First-principles data

unpassivated silicon (100) in the p(2×2) tilted-dimer structure, surface Si atom (bonded to 3 Si, and to Cl of the adsorbate; 0.3 Å below the adsorbate-free surface's top heavy atom; one of 2 alike) beside intact adsorbed SOCl2, coverage 0.85 per nm²
functional: r2SCAN ΔSCF on r2SCAN+rVV10 geometries
remark: its lab check passed, but had no case like this; at best metastable, as a reacted form is lower; a bond of the surface opens
binding energy E<sub>b</sub> of the silicon 2p3/2 level with respect to the vacuum level of the surface without adsorbates (calibrated to one measured line): 105.14 eV
Si 2p3/2 CLS relative to the substrate component: 0.89 eV
Si 2p3/2 core-level shift excluding final-state screening, relative to the same line of the substrate: 0.80 eV
screening component of the substrate-referenced silicon 2p3/2 binding-energy shift: 0.09 eV